DFT results

An O atom (bonded to 1 In and 3 Zn; 2.68 Å from the defect) at interstitial H (charge -1; as a hydroxyl; nearest metals Zn at 2.5 Å, Zn at 2.6 Å, Zn at 2.6 Å, In at 2.7 Å and In at 2.7 Å) in amorphous In-Zn oxide (In:Zn = 1:2) was studied in HSE06 on r²SCAN geometries (remark: such values missed their lab check; a learned potential made the glass; it may ionize in a larger cell; metals trap two of the electrons, and in HSE06 such forms are almost never as stable as charge +1; includes a lasting rearrangement of the glass), where its quadrupole coupling C_Q of ¹⁷O equals 2.41 MHz.
Within r²SCAN with semicore states, an O atom (bonded to 1 In and 2 Zn at 1.92 to 2.02 Å) in a-InGaZnO (In:Ga:Zn = 2:3:1) (defect-free, melt-quenched sample 4) (remark: such values missed their lab check; a learned potential made the glass) is found to have a quadrupole coupling C_Q of ¹⁷O of 4.39 MHz.
An O atom (of a hydroxyl; neighbours Zn at 2.04 Å (which has 4 O), In at 2.15 Å (5 O), In at 2.28 Å (4 O); H at 1.005 Å; 1.01 Å from the defect) at interstitial H (charge -1; as a hydroxyl; nearest metals In at 2.4 Å, In at 2.6 Å, Zn at 2.6 Å, Zn at 2.8 Å and Ga at 2.9 Å) in a-InGaZnO4 cooled at a rate of 270 × 10¹² K/s was studied in LAK on r²SCAN geometries (remark: such values missed their lab check; a learned potential made the glass; it may ionize in a larger cell; metals trap two of the electrons, and in HSE06 such forms are almost never as stable as charge +1; includes a lasting rearrangement of the glass; the sign means little, as η is near 1), where its quadrupole coupling C_Q of ¹⁷O equals -4.19 MHz and its field-gradient asymmetry η equals 0.82.
An O atom (bonded to 3 In and 1 Zn; 3.95 Å from the defect) at interstitial H (charge -1; as H on metal; nearest metals In at 1.8 Å, In at 2.1 Å, In at 2.4 Å, Zn at 3.0 Å and Zn at 3.1 Å) in amorphous InZnO_x (In/Zn = 2/1) was studied in r2SCAN (remark: such values missed their lab check; a learned potential made the glass; usually not the lowest form at this charge), where its quadrupole coupling C_Q of ¹⁷O equals -3.47 MHz and its field-gradient asymmetry η equals 0.26.
Within LAK on r²SCAN geometries, an O atom (bonded to 4 In; 3.11 Å from the defect) at interstitial H (charge -1; as H on metal; nearest metals In at 1.8 Å, Zn at 2.2 Å, In at 2.8 Å, In at 3.2 Å and In at 3.2 Å) in a-InGaZnO (In:Ga:Zn = 10:1:1) (remark: such values missed their lab check; a learned potential made the glass; usually not the lowest form at this charge; includes a lasting rearrangement of the glass) is found to have a quadrupole coupling C_Q of ¹⁷O of 1.38 MHz.
Within r2SCAN, an O atom (of a hydroxyl; neighbours In at 2.11 Å (which has 5 O), In at 2.18 Å (5 O), In at 2.27 Å (6 O); H at 0.995 Å; 0.99 Å from the defect) at interstitial H (charge -1; as a hydroxyl; nearest metals Ga at 2.3 Å, Ga at 2.6 Å, In at 2.6 Å, Ga at 2.7 Å and In at 2.7 Å) in amorphous InGaO_x (In/Ga = 1/1) (remark: such values missed their lab check; a learned potential made the glass; metals trap two of the electrons, and in HSE06 such forms are almost never as stable as charge +1; includes a lasting rearrangement of the glass) is found to have a quadrupole coupling C_Q of ¹⁷O of -3.82 MHz and a field-gradient asymmetry η of 0.80.
Within LAK on r²SCAN geometries, an O atom (bonded to 1 Ga and 2 Zn at 1.84 to 1.98 Å) in a-InGaZnO (In:Ga:Zn = 5:1:6) (defect-free, melt-quenched sample 6) (remark: such values missed their lab check; a learned potential made the glass) is found to have a quadrupole coupling C_Q of ¹⁷O of 4.89 MHz.
Within LAK on r²SCAN geometries, an O atom (bonded to 2 In and 3 Zn; 3.82 Å from the defect) at an O vacancy with one H 2.7 Å away (charge -1; as H on metal; the missing O was bonded to 4 Zn; the metals nearest to the vacant site are Zn at 1.6 Å, Zn at 1.7 Å, Zn at 1.7 Å, Zn at 2.8 Å and Zn at 3.1 Å) in amorphous InZnO_x (In/Zn = 1/5) (remark: such values missed their lab check; a learned potential made the glass; metals trap two of the electrons, and in HSE06 such forms are almost never as stable as charge +1) is found to have a quadrupole coupling C_Q of ¹⁷O of -1.20 MHz.
Within LAK on r²SCAN geometries, an O atom (bonded to 2 In and 2 Zn at 1.98 to 2.12 Å) in amorphous InZnO_x (In/Zn = 1/3) (defect-free, melt-quenched sample 5) (remark: such values missed their lab check; a learned potential made the glass) is found to have a quadrupole coupling C_Q of ¹⁷O of -2.09 MHz.
An O atom (bonded to 4 In at 2.08 to 2.27 Å) in amorphous InZnO_x (In/Zn = 5/1) (defect-free, melt-quenched sample 4) was studied in LAK on r²SCAN geometries (remark: such values missed their lab check; a learned potential made the glass), where its quadrupole coupling C_Q of ¹⁷O equals -1.87 MHz.
Within r²SCAN with semicore states, an O atom (bonded to 3 Ga and 1 Zn at 1.82 to 2.14 Å) in a-InGaZnO (In:Ga:Zn = 1:4:1) (defect-free, melt-quenched sample 5) (remark: such values missed their lab check; a learned potential made the glass) is found to have a quadrupole coupling C_Q of ¹⁷O of -3.16 MHz.
An O atom (bonded to 4 Zn; 3.31 Å from the defect) at an O vacancy (charge +2; the missing O was bonded to 4 Zn; nearest metals Zn at 2.0 Å, Zn at 2.2 Å, Zn at 2.6 Å, Zn at 2.9 Å and Zn at 3.3 Å) in amorphous GaZnO_x (Ga/Zn = 1/5) was studied in r2SCAN (remark: such values missed their lab check; a learned potential made the glass), where its quadrupole coupling C_Q of ¹⁷O equals 3.78 MHz and its field-gradient asymmetry η equals 0.59.
Within r²SCAN with semicore states, an O atom (bonded to 3 In at 2.07 to 2.11 Å) in a-InGaZnO (In:Ga:Zn = 4:1:1) (defect-free, melt-quenched sample 7) (remark: such values missed their lab check; a learned potential made the glass) is found to have a quadrupole coupling C_Q of ¹⁷O of 3.56 MHz.
An O atom (bonded to 2 Ga and 1 Zn; to 2 Ga without the defect; 3.32 Å from the defect) at an O vacancy holding one H (charge +1; as H on metal; the missing O was bonded to 2 Ga and 1 Zn; nearest metals Ga at 2.1 Å, Zn at 2.4 Å, Ga at 2.5 Å, Ga at 2.6 Å and Zn at 3.2 Å) in amorphous GaZnO_x (Ga/Zn = 2/1) was studied in LAK on r²SCAN geometries (remark: such values missed their lab check; a learned potential made the glass), where its quadrupole coupling C_Q of ¹⁷O equals 4.98 MHz.
An O atom (bonded to 2 Ga; 2.91 Å from the defect) at an O vacancy holding one H (charge -1; as H on metal; the missing O was bonded to 1 In and 2 Ga; nearest metals Ga at 1.4 Å, Ga at 1.6 Å, In at 2.4 Å, Ga at 2.8 Å and Ga at 3.4 Å) in amorphous InGaO_x (In/Ga = 1/5) was studied in HSE06 on r²SCAN geometries (remark: such values missed their lab check; a learned potential made the glass; metals trap two of the electrons, and in HSE06 such forms are almost never as stable as charge +1), where its quadrupole coupling C_Q of ¹⁷O equals 4.23 MHz.
Within LAK on r²SCAN geometries, an O atom (bonded to 2 In and 2 Zn; 3.71 Å from the defect) at an O vacancy holding one H (charge -1; as H on metal; the missing O was bonded to 2 In, 1 Ga and 1 Zn; nearest metals Ga at 1.9 Å, Zn at 2.1 Å, In at 2.2 Å, In at 2.4 Å and In at 3.6 Å) in a-InGaZnO (In:Ga:Zn = 3:2:1) (remark: such values missed their lab check; a learned potential made the glass; it may ionize in a larger cell; metals trap two of the electrons, and in HSE06 such forms are almost never as stable as charge +1) is found to have a quadrupole coupling C_Q of ¹⁷O of -1.62 MHz.
Within HSE06 on r²SCAN geometries, an O atom (bonded to 2 In and 2 Ga; 3.16 Å from the defect) at an O vacancy holding two H (charge +2; as one H on metal and a hydroxyl; the missing O was bonded to 3 Ga; nearest metals Ga at 1.8 Å, Ga at 2.3 Å, Ga at 2.7 Å, Ga at 3.0 Å and Ga at 3.0 Å) in amorphous InGaO_x (In/Ga = 1/2) (remark: such values missed their lab check; a learned potential made the glass; the sign means little, as η is near 1) is found to have a quadrupole coupling C_Q of ¹⁷O of -2.35 MHz.
Within HSE06 on r²SCAN geometries, an O atom (bonded to 2 Ga and 1 Zn; 3.28 Å from the defect) at interstitial H (charge -1; as H on metal; nearest metals Zn at 1.6 Å, Zn at 2.0 Å, Zn at 2.7 Å, Zn at 2.9 Å and Zn at 3.0 Å) in amorphous GaZnO_x (Ga/Zn = 1/2) (remark: such values missed their lab check; a learned potential made the glass; usually not the lowest form at this charge; includes a lasting rearrangement of the glass) is found to have a quadrupole coupling C_Q of ¹⁷O of 5.73 MHz.
Within r2SCAN, an O atom (bonded to 3 Ga; 2.36 Å from the defect) at an O vacancy (charge +2; the missing O was bonded to 3 Ga and 1 Zn; nearest metals Zn at 2.3 Å, Ga at 2.4 Å, Ga at 2.5 Å, Ga at 2.6 Å and Ga at 3.2 Å) in amorphous GaZnO_x (Ga/Zn = 5/1) (remark: such values missed their lab check; a learned potential made the glass; includes a lasting rearrangement of the glass) is found to have a quadrupole coupling C_Q of ¹⁷O of 4.91 MHz and a field-gradient asymmetry η of 0.29.
An O atom (bonded to 1 In and 2 Ga at 1.85 to 2.04 Å) in a-InGaZnO (In:Ga:Zn = 3:1:1) (defect-free, melt-quenched sample 6) was studied in LAK on r²SCAN geometries (remark: such values missed their lab check; a learned potential made the glass), where its quadrupole coupling C_Q of ¹⁷O equals 4.70 MHz.
An O atom (bonded to 4 Zn; 3.54 Å from the defect) at an O vacancy holding two H (charge +2; as one H on metal and a hydroxyl; the missing O was bonded to 3 In and 1 Zn; nearest metals In at 2.1 Å, In at 2.1 Å, Zn at 2.5 Å, In at 2.6 Å and Zn at 3.2 Å) in a-InGaZnO (In:Ga:Zn = 2:1:3) was studied in HSE06 on r²SCAN geometries (remark: such values missed their lab check; a learned potential made the glass; the sign means little, as η is near 1), where its quadrupole coupling C_Q of ¹⁷O equals -1.68 MHz.
An O atom (bonded to 4 Ga at 1.90 to 2.15 Å) in amorphous InGaO_x (In/Ga = 2/1) (defect-free, melt-quenched sample 4) was studied in r²SCAN with semicore states (remark: such values missed their lab check; a learned potential made the glass), where its quadrupole coupling C_Q of ¹⁷O equals 1.53 MHz.
An O atom (bonded to 2 Ga and 1 Zn; 2.64 Å from the defect) at interstitial H (charge -1; as H on metal; nearest metals Ga at 1.6 Å, In at 2.1 Å, Zn at 2.9 Å, Zn at 3.4 Å and Zn at 3.4 Å) in amorphous In-Ga-Zn oxide (In:Ga:Zn = 1:2:1) was studied in LAK on r²SCAN geometries (remark: such values missed their lab check; a learned potential made the glass; usually not the lowest form at this charge; includes a lasting rearrangement of the glass), where its quadrupole coupling C_Q of ¹⁷O equals 4.36 MHz.
An O atom (bonded to 4 In; 2.55 Å from the defect) at two interstitial H from a split H2 (charge 0; as one H on metal and a hydroxyl; the metals nearest to either H are In at 1.9 Å, In at 2.1 Å, In at 2.6 Å, In at 2.6 Å and In at 3.1 Å) in amorphous In2O3 was studied in LAK on r²SCAN geometries (remark: such values missed their lab check; a learned potential made the glass; includes a lasting rearrangement of the glass; the sign means little, as η is near 1), where its quadrupole coupling C_Q of ¹⁷O equals 2.07 MHz.
An O atom (bonded to 2 In and 1 Ga; 2.54 Å from the defect) at interstitial H (charge +1; as a hydroxyl; nearest metals Ga at 2.5 Å, In at 2.6 Å, In at 2.6 Å, In at 2.9 Å and In at 3.1 Å) in amorphous In-Ga-Zn oxide (In:Ga:Zn = 5:1:3) was studied in r2SCAN (remark: such values missed their lab check; a learned potential made the glass), where its quadrupole coupling C_Q of ¹⁷O equals 4.95 MHz and its field-gradient asymmetry η equals 0.36.
Within r²SCAN with semicore states, an O atom (bonded to 2 In, 1 Ga and 1 Zn at 1.87 to 2.34 Å) in a-InGaZnO (In:Ga:Zn = 1:3:2) (defect-free, melt-quenched sample 6) (remark: such values missed their lab check; a learned potential made the glass; the sign means little, as η is near 1) is found to have a quadrupole coupling C_Q of ¹⁷O of 2.39 MHz.
Within LAK on r²SCAN geometries, an O atom (bonded to 1 In and 3 Zn at 1.89 to 2.23 Å) in a-InGaZnO (In:Ga:Zn = 1:1:4) (defect-free, melt-quenched sample 6) (remark: such values missed their lab check; a learned potential made the glass) is found to have a quadrupole coupling C_Q of ¹⁷O of -2.06 MHz.
Within LAK on r²SCAN geometries, an O atom (of a hydroxyl; neighbours Zn at 2.02 Å (which has 5 O), In at 2.19 Å (6 O), In at 2.56 Å (5 O); H at 0.981 Å; 0.98 Å from the defect) at two interstitial H from a split H2 (charge 0; as one H on metal and a hydroxyl; the metals nearest to either H are In at 1.7 Å, Zn at 2.5 Å, Ga at 2.6 Å, In at 2.6 Å and Ga at 3.0 Å) in amorphous In-Ga-Zn oxide (In:Ga:Zn = 2:1:1) (remark: such values missed their lab check; a learned potential made the glass; the structure isn't a minimum in HSE06; the sign means little, as η is near 1) is found to have a quadrupole coupling C_Q of ¹⁷O of -5.47 MHz and a field-gradient asymmetry η of 0.99.
An O atom (bonded to 2 Ga and 1 Zn at 1.85 to 2.13 Å) in a-InGaZnO (In:Ga:Zn = 1:3:6) (defect-free, melt-quenched sample 5) was studied in LAK on r²SCAN geometries (remark: such values missed their lab check; a learned potential made the glass), where its quadrupole coupling C_Q of ¹⁷O equals 4.50 MHz.
Within HSE06 on r²SCAN geometries, an O atom (bonded to 2 Ga; 3.31 Å from the defect) at an O vacancy holding one H (charge -1; as H on metal; the missing O was bonded to 3 Ga; nearest metals Ga at 1.4 Å, Ga at 1.7 Å, Ga at 2.1 Å, Ga at 3.1 Å and Ga at 3.5 Å) in non-crystalline Ga2O3 (remark: such values missed their lab check; a learned potential made the glass; metals trap two of the electrons) is found to have a quadrupole coupling C_Q of ¹⁷O of -5.03 MHz.
Within r2SCAN, an O atom (neighbours Zn at 1.94 Å (which has 4 O), Zn at 2.02 Å (4 O), In at 2.17 Å (6 O), In at 2.47 Å (4 O); 3.9 Å from the defect) at an O vacancy holding one H (charge -1; as H on metal; the missing O was bonded to 1 In and 2 Zn; nearest metals Zn at 1.7 Å, In at 1.9 Å, Zn at 2.0 Å, Zn at 3.1 Å and Zn at 3.4 Å) in amorphous InZnO_x (In/Zn = 1/1) (remark: such values missed their lab check; a learned potential made the glass; it may ionize in a larger cell; metals trap two of the electrons, and in HSE06 such forms are almost never as stable as charge +1) is found to have a quadrupole coupling C_Q of ¹⁷O of -2.50 MHz and a field-gradient asymmetry η of 0.59.